{"formula": "Au2Cd3", "sg": "P-3m1", "xc": "optB88-vdW", "incompressibility [GPa]": 82}
{"formula": "InB₄N₅", "sg": "Imm2, #44", "xc": "PBEsol", "incompressibility [GPa]": 304}
{"formula": "Ba₂Mg₄Se₅S", "sg": "C2, #5", "xc": "PBEsol", "incompressibility [GPa]": 50}
{"formula": "YHfSbO₆", "sg": "P312, #149", "xc": "PBEsol", "incompressibility [GPa]": 151}
{"formula": "InPO₂", "sg": "R3̄m, #166", "xc": "PBEsol", "incompressibility [GPa]": 130}
{"formula": "Ba₄CaTe₅", "sg": "R3̄m, #166", "xc": "PBEsol", "incompressibility [GPa]": 34}
{"formula": "BeHg4Se5", "sg": "I-4", "xc": "vdW-DF2", "incompressibility [GPa]": 38}
{"formula": "Mg₃Cd₃Zn₄Sn₂", "sg": "I4/mmm, #139", "xc": "PBEsol", "incompressibility [GPa]": 58}
{"formula": "SrTlGaP₂", "sg": "C2/m, #12", "xc": "PET-MAD-S 1.6 (machine-learned potential)", "incompressibility [GPa]": 52}
{"formula": "HfTaMo₂", "sg": "P4/mmm, #123", "xc": "PET-OMAD-S (machine-learned potential)", "incompressibility [GPa]": 171}
{"formula": "NaLi₂Ce₃S₆", "sg": "C2/m, #12", "xc": "PET-OMat-S (machine-learned potential)", "incompressibility [GPa]": 35}
{"formula": "CuAlSTe", "sg": "I212121", "xc": "PBEsol", "incompressibility [GPa]": 70}
{"formula": "Ba₂Bi₂O₂S₃", "sg": "C2/m, #12", "xc": "PBEsol", "incompressibility [GPa]": 46}
{"formula": "MoAgNi₂", "sg": "I4/mmm, #139", "xc": "PBEsol", "incompressibility [GPa]": 221}
{"formula": "Sr2SH2", "sg": "I4/mmm", "xc": "PBEsol", "incompressibility [GPa]": 47}
{"formula": "ZnScZr₂", "sg": "P4mm, #99", "xc": "MACE-MPA-0 (machine-learned potential)", "incompressibility [GPa]": 74}
{"formula": "In₄BP₅", "sg": "I4̄m2, #119", "xc": "PBEsol", "incompressibility [GPa]": 76}
{"formula": "WMoRu2", "sg": "P4/mmm", "xc": "PET-OMat-S (machine-learned potential)", "incompressibility [GPa]": 275}
{"formula": "ScSb₂Se₂S₂Br", "sg": "C2/m, #12", "xc": "PBEsol", "incompressibility [GPa]": 33}
{"formula": "Nb₄MoC₂N₃", "sg": "P6̄m2, #187", "xc": "MACE-MPA-0 (machine-learned potential)", "incompressibility [GPa]": 389}
{"formula": "LaLuNi₆Cu₄", "sg": "P6/mmm, #191", "xc": "MACE-MPA-0 (machine-learned potential)", "incompressibility [GPa]": 119}
{"formula": "ZrZnGa₂", "sg": "P4/mmm, #123", "xc": "SevenNet-l3i5 (machine-learned potential)", "incompressibility [GPa]": 100}
{"formula": "Na₂LuScSeS₃", "sg": "Pm, #6", "xc": "PBEsol", "incompressibility [GPa]": 51}
{"formula": "V₄C₂PS", "sg": "P6̄m2, #187", "xc": "SevenNet-l3i5 (machine-learned potential)", "incompressibility [GPa]": 173}
{"formula": "Ir₆Zn₃Al₂Ga", "sg": "Immm, #71", "xc": "SevenNet-l3i5 (machine-learned potential)", "incompressibility [GPa]": 206}
{"formula": "BaPdH₆", "sg": "R3̄m, #166", "xc": "PBEsol", "incompressibility [GPa]": 33}
{"formula": "Mn₂OsSi", "sg": "F4̄3m, #216", "xc": "PBEsol", "remark": "not the ground state", "incompressibility [GPa]": 274}
{"formula": "Cr₂Tl", "sg": "I4/mmm, #139", "xc": "r2SCAN", "incompressibility [GPa]": 165}
{"formula": "CsRb₃Na₄Se₂Te₂", "sg": "I4mm, #107", "xc": "PET-MAD-S 1.6 (machine-learned potential)", "incompressibility [GPa]": 19}
{"formula": "Al2Sc3N5", "sg": "C2/m", "xc": "PBEsol", "incompressibility [GPa]": 221}
{"formula": "SrHfCoAs2", "sg": "I-4m2", "xc": "PBEsol", "incompressibility [GPa]": 71}
{"formula": "IrPt2Ag", "sg": "Pmmm", "xc": "vdW-DF-cx", "incompressibility [GPa]": 238}